{"compound": "hafnon (hafnium silicate)", "system": "Sc_{Hf}, charge +1, spin 1, about C1 symmetry, nucleus: O with 1 Si at 1.65 Å and 2 Hf at 2.18 to 2.28 Å, 4.39 Å from the atom with the most spin", "method": "PBEsol on HSE06 geometries", "remark": "a lower, rearranged state exists", "isotropic ¹⁷O hyperfine coupling a [MHz]": -10.4, "axial ¹⁷O hyperfine coupling b (A∥ = a + 2b) [MHz]": -16.8, "quadrupole coupling eQVzz/h of ¹⁷O [MHz]": 2.64, "net spin on the atom (in its Voronoi cell) [electrons]": 0.214}
{"compound": "β-gallium(III) oxide", "space_group": "C2/m", "system": "Be_{Ga}-Al_{Ga} associate, charge 0, spin 1/2, on the Ga site with 4 O at a mean 1.84 Å and the Ga site with 6 O at a mean 2.00 Å, about C1 symmetry, nucleus: O with 1 Be at 1.60 Å and 2 Ga at 1.83 to 1.94 Å, 2.7 Å from the atom with the most spin, the higher in isotropic coupling's size of 2 such", "method": "PBEsol on HSE06 geometries", "isotropic ¹⁷O hyperfine coupling a [MHz]": -3.93, "axial ¹⁷O hyperfine coupling b (A∥ = a + 2b) [MHz]": -11.7, "quadrupole coupling eQVzz/h of ¹⁷O [MHz]": 4.49, "net spin on the atom (in its Voronoi cell) [electrons]": 0.074}